- Ti replacing Ni at the coincidence interface between NiAl(110) and Ru(0001), 1 solute per 0.93 nm², 8:15 surface unit cell match, twist angle 30°, Ru strain -0.2% and -2.2%: DFT-PBEsol (remark: not checked against measurements; an idealized interface, with no sites tried inside the Ru) segregation energy from a substitutional site in bulk NiAl (negative if bound) (most stable site) -1.85 eV
- Mn substituting for Ni at the coincidence interface of NiAl(110) with Si-terminated 3C-SiC(111), substituting on the most compressed Ni site, one solute atom per 1.16 nm², matched at 10:14 surface cells, rotated by 10.9°, SiC strained by 1.4% and -0.6%: DFT-r2SCAN (remark: not checked against measurements; an idealized interface, with no sites tried inside the SiC) segregation energy from a substitutional site in bulk NiAl (negative if bound) 0.08 eV
- Ti substituting for Ni at the Σ7 (321)[-111] symmetric tilt grain boundary in CsCl-type NiAl, Ni substitutional site, 0.5 Å off the boundary plane, 1 solute/0.92 nm²: DFT-r2SCAN (remark: not checked against measurements) segregation energy from a substitutional site in bulk NiAl (negative if bound) -0.75 eV